DFT results

We ran r2SCAN meta-GGA on monoclinic WZr5 (space group C2/m) and found that its mean distance from the Zr site to its first shell of neighbours is 3.257 Å.

We ran r2SCAN-L on cubic Ba4FO3 (space group Pm-3m) and found that its formation energy is -2.7 eV per atom.